DFT results

At the r²SCAN level, an O atom (bonded to 3 Ga and 1 Zn; to 2 Ga and 1 Zn without the defect; 2.71 Å from the defect) at an O vacancy (charge 0; the missing O was bonded to 3 Ga; nearest metals Ga at 1.6 Å, Ga at 1.6 Å, Ga at 2.9 Å, Zn at 3.7 Å and Ga at 3.7 Å) in amorphous Ga-Zn-O with Ga:Zn = 5:1 (remark: not checked against measurements; a learned potential made the glass; with the core hole its sign may differ) shows an O 1s binding energy shift in the initial-state approximation, relative to the O mean in the pristine film of -0.07 eV and a defect-induced initial-state shift in the O 1s binding energy of the same atom of 0.30 eV.
At the r²SCAN level, an O atom (bonded to 3 In and 1 Zn; 3.96 Å from the defect) at an O vacancy holding one H (charge -1; as H on metal; the missing O was bonded to 4 Zn; nearest metals Zn at 1.8 Å, Zn at 1.8 Å, Zn at 2.0 Å, Zn at 2.1 Å and Zn at 2.9 Å) in amorphous In-Zn oxide (In:Zn = 1:2) (remark: not checked against measurements; a learned potential made the glass; it may ionize in a larger cell; metals trap two of the electrons, and in HSE06 such forms are almost never as stable as charge +1; without the cell's charged background, about 0.2 eV higher per unit of positive charge; with the core hole its sign may differ) shows an O 1s binding energy shift in the initial-state approximation, relative to the O mean in the pristine film of -0.17 eV and a defect-induced initial-state shift in the O 1s binding energy of the same atom of -0.10 eV.
According to r²SCAN, an O atom (neighbours In at 2.04 Å (which has 6 O), In at 2.07 Å (5 O), In at 2.12 Å (6 O); 2.58 Å from the defect) at an O vacancy (charge 0; the missing O was bonded to 3 In and 1 Ga; nearest metals Ga at 1.6 Å, In at 2.0 Å, In at 2.6 Å, In at 2.6 Å and In at 3.6 Å) in amorphous indium gallium zinc oxide with an atomic ratio of In:Ga:Zn = 3:2:1 (remark: not checked against measurements; a learned potential made the glass; with the core hole its sign may differ) has an O 1s binding energy shift in the initial-state approximation, relative to the O mean in the pristine film of -0.05 eV and a defect-induced initial-state shift in the O 1s binding energy of the same atom of 0.40 eV.
According to r²SCAN, an O atom (bonded to 1 In, 1 Ga and 1 Zn; 3.64 Å from the defect) at an O vacancy (charge +2; the missing O was bonded to 2 In and 2 Zn; nearest metals Zn at 2.1 Å, In at 2.2 Å, In at 2.3 Å, Zn at 2.5 Å and Ga at 2.7 Å) in melt-quenched amorphous InGaZnO₄ (quench rate 3 K/ps) (remark: not checked against measurements; a learned potential made the glass; includes a lasting rearrangement of the glass; without the cell's charged background, about 0.2 eV higher per unit of positive charge; with the core hole its sign may differ) has an O 1s binding energy shift in the initial-state approximation, relative to the O mean in the pristine film of -0.22 eV and a defect-induced initial-state shift in the O 1s binding energy of the same atom of 0.39 eV.
According to r²SCAN, an O atom (bonded to 2 In and 2 Zn; 3.05 Å from the defect) at interstitial H (charge +1; as a hydroxyl; nearest metals In at 2.6 Å, In at 2.7 Å, In at 2.7 Å, In at 2.8 Å and In at 2.9 Å) in amorphous In-Zn-O with In:Zn = 1:1 (remark: not checked against measurements; a learned potential made the glass; without the cell's charged background, about 0.2 eV higher per unit of positive charge; with the core hole its sign may differ) has an O 1s binding energy shift in the initial-state approximation, relative to the O mean in the pristine film of 0.26 eV and a defect-induced initial-state shift in the O 1s binding energy of the same atom of 0.06 eV.
According to r²SCAN, an O atom (bonded to 1 In and 3 Ga; 3.56 Å from the defect) at an O vacancy (charge +2; the missing O was bonded to 2 In and 2 Ga; nearest metals Ga at 2.2 Å, In at 2.4 Å, In at 2.5 Å, Ga at 3.0 Å and Ga at 3.3 Å) in amorphous indium gallium zinc oxide with an atomic ratio of In:Ga:Zn = 2:3:1 (remark: not checked against measurements; a learned potential made the glass; without the cell's charged background, about 0.2 eV higher per unit of positive charge; with the core hole its sign may differ) has an O 1s binding energy shift in the initial-state approximation, relative to the O mean in the pristine film of 0.47 eV and a defect-induced initial-state shift in the O 1s binding energy of the same atom of 0.03 eV.
According to r²SCAN, an O atom (bonded to 4 In; 3.43 Å from the defect) at an O vacancy with one H 3.4 Å away (charge -1; as H on metal; the missing O was bonded to 3 In and 1 Zn; the metals nearest to the vacant site are In at 1.7 Å, In at 2.0 Å, In at 2.4 Å, In at 2.5 Å and Zn at 3.7 Å) in amorphous In-Zn oxide (In:Zn = 5:1) (remark: not checked against measurements; a learned potential made the glass; the structure isn't a minimum in HSE06; it may ionize in a larger cell; metals trap two of the electrons, and in HSE06 such forms are almost never as stable as charge +1; without the cell's charged background, about 0.2 eV higher per unit of positive charge; with the core hole its sign may differ) has an O 1s binding energy shift in the initial-state approximation, relative to the O mean in the pristine film of 0.34 eV and a defect-induced initial-state shift in the O 1s binding energy of the same atom of -0.17 eV.
At the r²SCAN level, an O atom (bonded to 3 Ga; 2.26 Å from the defect) at an O vacancy (charge +2; the missing O was bonded to 1 In and 2 Ga; nearest metals In at 1.9 Å, Ga at 2.0 Å, Ga at 2.6 Å, Ga at 2.7 Å and In at 3.3 Å) in amorphous In-Ga oxide (In:Ga = 1:5) (remark: not checked against measurements; a learned potential made the glass; includes a lasting rearrangement of the glass; without the cell's charged background, about 0.2 eV higher per unit of positive charge; with the core hole its sign may differ) shows an O 1s binding energy shift in the initial-state approximation, relative to the O mean in the pristine film of 0.15 eV and a defect-induced initial-state shift in the O 1s binding energy of the same atom of 0.07 eV.
According to r²SCAN, an O atom (bonded to 3 Ga; 3.79 Å from the defect) at interstitial H (charge +1; as a hydroxyl; nearest metals Ga at 2.4 Å, Ga at 2.4 Å, Ga at 2.7 Å, In at 3.1 Å and Ga at 3.1 Å) in amorphous In-Ga-Zn oxide (In:Ga:Zn = 1:4:1) (remark: not checked against measurements; a learned potential made the glass; without the cell's charged background, about 0.2 eV higher per unit of positive charge; with the core hole its sign may differ) has an O 1s binding energy shift in the initial-state approximation, relative to the O mean in the pristine film of -0.21 eV and a defect-induced initial-state shift in the O 1s binding energy of the same atom of 0.22 eV.
At the r²SCAN level, an O atom (bonded to 2 In, 1 Ga and 1 Zn; 3.53 Å from the defect) at an O vacancy with one H 4.3 Å away (charge -1; as H on metal; the missing O was bonded to 2 In and 2 Zn; the metals nearest to the vacant site are In at 1.7 Å, Zn at 1.9 Å, Zn at 2.0 Å, Zn at 2.6 Å and Zn at 3.3 Å) in amorphous indium gallium zinc oxide with an atomic ratio of In:Ga:Zn = 1:1:2 (remark: not checked against measurements; a learned potential made the glass; it may ionize in a larger cell; metals trap two of the electrons, and in HSE06 such forms are almost never as stable as charge +1; includes a lasting rearrangement of the glass; without the cell's charged background, about 0.2 eV higher per unit of positive charge; with the core hole its sign may differ) shows an O 1s binding energy shift in the initial-state approximation, relative to the O mean in the pristine film of 0.34 eV and a defect-induced initial-state shift in the O 1s binding energy of the same atom of -0.03 eV.
According to r²SCAN, an O atom (bonded to 3 In and 1 Zn; 3.88 Å from the defect) at an O vacancy with one H 3.6 Å away (charge -1; as H on metal; the missing O was bonded to 3 In; the metals nearest to the vacant site are Ga at 1.7 Å, In at 1.7 Å, In at 2.3 Å, In at 3.1 Å and In at 3.1 Å) in amorphous indium gallium zinc oxide with an atomic ratio of In:Ga:Zn = 3:1:1 (remark: not checked against measurements; a learned potential made the glass; it may ionize in a larger cell; metals trap two of the electrons, and in HSE06 such forms are almost never as stable as charge +1; without the cell's charged background, about 0.2 eV higher per unit of positive charge; with the core hole its sign may differ) has an O 1s binding energy shift in the initial-state approximation, relative to the O mean in the pristine film of 0.20 eV and a defect-induced initial-state shift in the O 1s binding energy of the same atom of -0.05 eV.
At the r²SCAN level, an O atom (bonded to 3 Ga; 3.06 Å from the defect) at interstitial H (charge -1; as a hydroxyl; nearest metals Ga at 2.4 Å, Ga at 2.5 Å, Ga at 2.5 Å, In at 2.9 Å and Ga at 3.2 Å) in amorphous In-Ga-O with In:Ga = 1:2 (remark: not checked against measurements; a learned potential made the glass; metals trap two of the electrons, and in HSE06 such forms are almost never as stable as charge +1; without the cell's charged background, about 0.2 eV higher per unit of positive charge; with the core hole its sign may differ) shows an O 1s binding energy shift in the initial-state approximation, relative to the O mean in the pristine film of 0.04 eV and a defect-induced initial-state shift in the O 1s binding energy of the same atom of -0.02 eV.
At the r²SCAN level, an O atom (bonded to 4 In; 3.94 Å from the defect) at an O vacancy with one H 4.0 Å away (charge -1; as H on metal; the missing O was bonded to 4 In; the metals nearest to the vacant site are In at 1.7 Å, In at 1.9 Å, In at 2.0 Å, Zn at 3.7 Å and Ga at 3.8 Å) in amorphous In-Ga-Zn oxide (In:Ga:Zn = 4:1:1) (remark: not checked against measurements; a learned potential made the glass; metals trap two of the electrons, and in HSE06 such forms are almost never as stable as charge +1; without the cell's charged background, about 0.2 eV higher per unit of positive charge; with the core hole its sign may differ) shows an O 1s binding energy shift in the initial-state approximation, relative to the O mean in the pristine film of -0.04 eV and a defect-induced initial-state shift in the O 1s binding energy of the same atom of 0.01 eV.
According to r²SCAN, an O atom (bonded to 1 In and 2 Zn; 3.70 Å from the defect) at an O vacancy (charge +2; the missing O was bonded to 1 In and 3 Zn; nearest metals Zn at 1.9 Å, Zn at 2.1 Å, In at 2.5 Å, Zn at 2.6 Å and Zn at 3.1 Å) in amorphous indium gallium zinc oxide with an atomic ratio of In:Ga:Zn = 2:1:3 (remark: not checked against measurements; a learned potential made the glass; without the cell's charged background, about 0.2 eV higher per unit of positive charge; with the core hole its sign may differ) has an O 1s binding energy shift in the initial-state approximation, relative to the O mean in the pristine film of -0.23 eV and a defect-induced initial-state shift in the O 1s binding energy of the same atom of -0.34 eV.
According to r²SCAN, an O atom (bonded to 1 In and 2 Ga; 3.99 Å from the defect) at an O vacancy (charge +2; the missing O was bonded to 1 In, 2 Ga and 1 Zn; nearest metals In at 1.9 Å, Ga at 2.2 Å, Zn at 2.2 Å, Ga at 2.3 Å and Zn at 2.9 Å) in amorphous indium gallium zinc oxide with an atomic ratio of In:Ga:Zn = 2:1:1 (remark: not checked against measurements; a learned potential made the glass; without the cell's charged background, about 0.2 eV higher per unit of positive charge; with the core hole its sign may differ) has an O 1s binding energy shift in the initial-state approximation, relative to the O mean in the pristine film of 0.36 eV and a defect-induced initial-state shift in the O 1s binding energy of the same atom of 0.61 eV.
At the r²SCAN level, an O atom (bonded to 2 Ga and 1 Zn; 3.13 Å from the defect) at an O vacancy (charge 0; the missing O was bonded to 2 Ga and 1 Zn; nearest metals Ga at 1.7 Å, Ga at 1.7 Å, Zn at 2.8 Å, Ga at 3.2 Å and Ga at 3.3 Å) in amorphous indium gallium zinc oxide with an atomic ratio of In:Ga:Zn = 1:3:2 (remark: not checked against measurements; a learned potential made the glass; with the core hole its sign may differ) shows an O 1s binding energy shift in the initial-state approximation, relative to the O mean in the pristine film of 0.01 eV and a defect-induced initial-state shift in the O 1s binding energy of the same atom of -0.05 eV.
At the r²SCAN level, an O atom (bonded to 3 Ga; 2.83 Å from the defect) at an O vacancy holding one H (charge -1; as H on metal; the missing O was bonded to 3 Ga; nearest metals Ga at 2.0 Å, Ga at 2.0 Å, Ga at 2.6 Å, Ga at 2.7 Å and Ga at 3.0 Å) in Ga₂O₃ with an amorphous structure (remark: not checked against measurements; a learned potential made the glass; metals trap two of the electrons; without the cell's charged background, about 0.2 eV higher per unit of positive charge; with the core hole its sign may differ) shows an O 1s binding energy shift in the initial-state approximation, relative to the O mean in the pristine film of 0.14 eV and a defect-induced initial-state shift in the O 1s binding energy of the same atom of -0.12 eV.
According to r²SCAN, an O atom (bonded to 2 Ga and 2 Zn; to 1 Ga and 2 Zn without the defect; 3.81 Å from the defect) at interstitial H (charge -1; as a hydroxyl; nearest metals Zn at 2.2 Å, Zn at 2.4 Å, Ga at 2.5 Å, Ga at 3.0 Å and Ga at 3.0 Å) in amorphous Ga-Zn-O with Ga:Zn = 1:1 (remark: not checked against measurements; a learned potential made the glass; metals trap two of the electrons; includes a lasting rearrangement of the glass; without the cell's charged background, about 0.2 eV higher per unit of positive charge; with the core hole its sign may differ) has an O 1s binding energy shift in the initial-state approximation, relative to the O mean in the pristine film of 0.45 eV and a defect-induced initial-state shift in the O 1s binding energy of the same atom of 0.78 eV.
According to r²SCAN, an O atom (bonded to 4 In; 3.75 Å from the defect) at interstitial H (charge +1; as a hydroxyl; nearest metals In at 2.5 Å, Ga at 2.6 Å, In at 2.6 Å, Ga at 2.8 Å and In at 2.8 Å) in amorphous In-Ga oxide (In:Ga = 2:1) (remark: not checked against measurements; a learned potential made the glass; without the cell's charged background, about 0.2 eV higher per unit of positive charge; with the core hole its sign may differ) has an O 1s binding energy shift in the initial-state approximation, relative to the O mean in the pristine film of 0.36 eV and a defect-induced initial-state shift in the O 1s binding energy of the same atom of 0.20 eV.
At the r²SCAN level, an O atom (bonded to 2 In and 2 Zn; 3.89 Å from the defect) at interstitial H (charge -1; as a hydroxyl; nearest metals Zn at 2.4 Å, Zn at 2.4 Å, In at 2.6 Å, Zn at 2.7 Å and In at 2.9 Å) in amorphous In-Zn-O with In:Zn = 1:5 (remark: not checked against measurements; a learned potential made the glass; it may ionize in a larger cell; metals trap two of the electrons, and in HSE06 such forms are almost never as stable as charge +1; without the cell's charged background, about 0.2 eV higher per unit of positive charge; with the core hole its sign may differ) shows an O 1s binding energy shift in the initial-state approximation, relative to the O mean in the pristine film of 0.33 eV and a defect-induced initial-state shift in the O 1s binding energy of the same atom of 0.20 eV.